[hybrid DFT (HSE06)] MoRuNi2 [I4/mmm, no. 139]: near-Fermi-level density of states (DOS, window half-width ≈ 0.2 eV) = 0.844 states/eV per atom, Fermi-surface average of vF = 3.896 10⁵ m/s
[PBE0] K2TiCl2I4 [C2/m, no. 12], lattice fixed to that of K2HfCl2I4: calculated band-gap energy = 2.58 eV
[optB88-vdW] K2H2SSe [Pm, no. 6]: me* = 0.37 m_e
[HISS] NaICl [P1]: vt (polycrystal) = 1.049 km/s, θD^el = 109.0 K
[HISS+SOC] BaSr2Cd2O5 [C2/m, no. 12]: lowest zone-center optical phonon frequency (negative if imaginary) = -74.63 cm^-1
[DFT (r2SCAN)] Ag4Zn2Si2Se3S5 [P1, no. 1], +1.5% uniaxial deformation along [100]: atomic volume = 22.2 Å³ per atom
[hybrid DFT (HSE06)] CaPdAlSi2 [I-4m2], +1.2% biaxial strain in the (100) plane (remark: without LO-TO splitting): top zone-centre optical mode = 426 cm^-1
[DFT (PBEsol)] CsRbLi2Te2 [P4mm, no. 99]: εs = 8.7
[HISS] NiAl3 [Pmmm, no. 47] (remark: doubtful): Fermi-surface average of vF = 8.974 10⁵ m/s
[DFT (r2SCAN)] BaRuAs [P4/nmm, no. 129]: mass density = 5.949 g/cm^3, average nearest-neighbor distance ⟨dNN⟩ = 2.748 Å, cell parameter a = 4.199 Å, length of lattice vector c = 9.919 Å, average nearest-neighbor distance at the 10-coordinate Ba site = 3.582 Å
[rVV10] HgSe [Pnma], -2.25% biaxial strain in the (100) plane: strain energy Es = 4.780 meV/atom, avg. in-plane stress (+ = tension) = -1.142 GPa
[DFT (PBEsol)] Ba2LaZrO6 [C2/m], at 8 GPa: atomic volume = 15.4 Å³ per atom
[HISS+SOC] MgB2GeO6 [R-3, no. 148], +4.5% (11-20) biaxial strain, out-of-plane dimension fixed: calculated band-gap energy = 7.06 eV
[DFT-LDA] InScMo2O8 [P-3m1, no. 164] (remark: doubtful: it includes the strain energy of another functional's geometry): E_f = -2.46 eV/atom
[DFT (r2SCAN)] Ag2Rh5 [I4/mmm, no. 139]: lowest zone-center optical phonon frequency (negative if imaginary) = 65.90 cm^-1
[PET-OMat-S (machine-learned potential)] Pt2CdGa2 [P-3m1, no. 164]: incompressibility = 115 GPa
[DFT (PBEsol)] MgP2O6 [C2/m, no. 12]: atomic volume = 11.5 Å³ per atom
[rVV10] MgVI4 [R-3m], +3.6% uniaxial strain along [11-20] (remark: without LO-TO splitting): top zone-centre optical mode = 262 cm^-1
[DD-PBE0] Si2SeO3 [C2, no. 5]: calculated band-gap energy = 6.48 eV
[DFT-LDA] Ta2WVC4 [Pmm2]: near-Fermi-level density of states (DOS, window half-width ≈ 0.2 eV) = 0.756 states/eV per atom
[DFT-LDA] ordered Mg0.75Zn0.25O [I-42m, no. 121]: atomic volume = 11.4 Å³ per atom
[hybrid DFT (HSE06)] Ni6SnPb [Cmmm, no. 65]: E_f = -0.01 eV/atom
[DFT-LDA] KNaHOCl [Pm] (remark: doubtful): direction-averaged hole mass mh (harmonic mean) = 2.198 m_e
[DFT (PBEsol)] CaLa2Zn [P4/mmm, no. 123]: ρλ figure of merit for basal-plane transport = 21.33 10⁻¹⁶ Ω m², ρλ along the c-axis = 16.49 10⁻¹⁶ Ω m², isotropic Poisson ratio (VRH) = 0.252, polycrystalline P-wave velocity = 3.117 km/s, vt (polycrystal) = 1.795 km/s, θD^el = 188.1 K
[PET-OMat-S (machine-learned potential)] MoGeSi [P4/mmm]: c44 = 146.3 GPa, isotropic Poisson ratio (VRH) = 0.184, polycrystalline P-wave velocity = 6.963 km/s, vt (polycrystal) = 4.335 km/s, θD^el = 584.1 K
[DFT (r2SCAN)] I4BrCl [P1, no. 1]: direction-averaged hole mass mh (harmonic mean) = 2.273 m_e
[hybrid DFT (HSE06)] RbAgTiF6 [P312, no. 149]: c33 = 18.80 GPa, c44 = 8.29 GPa, isotropic Poisson ratio (VRH) = 0.334, polycrystalline P-wave velocity = 3.024 km/s, vt (polycrystal) = 1.511 km/s, θD^el = 187.5 K
[rVV10] Mo4SSe5Te2 [Pm, no. 6] (remark: doubtful): me* = 0.64 m_e
[DFT-LDA] Ti4AlSiN2 [P-6m2, no. 187] (remark: doubtful: it includes the strain energy of another functional's geometry): E_f = -1.58 eV/atom
[DFT (r2SCAN)] YIn2AlN4 [Pm, no. 6]: mass density = 5.672 g/cm^3, average nearest-neighbor distance ⟨dNN⟩ = 2.042 Å, cell parameter a = 5.458 Å, b-axis lattice constant = 3.483 Å, length of lattice vector c = 6.184 Å, β (conventional cell) = 90.61 deg
[DFT (PBEsol)] Ir7In [Fm-3m]: incompressibility = 335 GPa
[DFT (r2SCAN)] CaO [Cmcm, no. 63]: mass density = 3.123 g/cm^3, average nearest-neighbor distance ⟨dNN⟩ = 2.296 Å, cell parameter a = 3.539 Å, b-axis lattice constant = 14.18 Å, length of lattice vector c = 4.755 Å, shortest Ca–X distance (X any atom) = 2.266 Å [experiment: CaO (Fm-3m): density = 3.32 g/cm³ (293 K, approximate)]